{"formula": "α-cristobalite SiO₂(101) with 4.9 Q3 silanols (single Si-OH) per nm²", "case": "reaction O-Co(iPr-amd)* + H2O → O-Co(OH)* + HiPr-amd (co-reactant's ligand exchange; following O-H* + Co(iPr-amd)2 → O-Co(iPr-amd)* + HiPr-amd; the grafted Co is bonded to one O and one OH of the surface; iPr-amd = N,N'-diisopropylacetamidinato), lateral cell area of 1.63 nm²", "xc": "RPBE//r2SCAN+rVV10", "remark": "r2SCAN+rVV10 missed its lab check on barriers; a lower path may exist; the reference surface isn't in its lowest form; the reference surface relaxed to a lower form", "ΔE‡ (from the adsorbed state) [eV]": 0.17, "E_TS relative to separated reactants [eV]": -0.11, "reverse activation energy from the adsorbed products [eV]": 0.35, "overall energy barrier including desorption (largest rise from any state to a later one) [eV]": 0.37}